| formula | symmetry | method | rigidity modulus [GPa] | Young's modulus [GPa] |
|---|---|---|---|---|
| Ca3ZnAl6O13 | No. 160 | r2SCAN | 36 | 97 |
| Mg4Hf11N16 | No. 139 | r2SCAN | 175 | 422 |
| Sc7Zn3B10 | No. 38 | r2SCAN | 114 | 269 |
| TeSe2 | No. 2 | r2SCAN | 10 | 24 |
| CuSeO3 | Pnma | r²SCAN+U | 15 | 31 |
| KIn4(PF6)4I | No. 79 | r²SCAN+rVV10 | 5 | 14 |
| Mg3MoN4 | No. 215 | r2SCAN | 66 | 170 |
| KLiMgSiS4 | No. 82 | r²SCAN+rVV10 | 21 | 54 |